DFT results

ordered MgSn0.5Ge0.5O2 (Pm, No. 6) / SevenNet-l3i5 (machine-learned potential) / formation energy -1.76 eV per atom
ordered Rb1.5K0.5HF (I4/mmm, No. 139), neutral Rb-site vacancy (next to 4 F and 2 H), 32-atom cell, from the pure elements / r²SCAN+D3(BJ)-ATM (remark: doubtful: it includes the strain energy of another functional's geometry) / formation energy 3.81 eV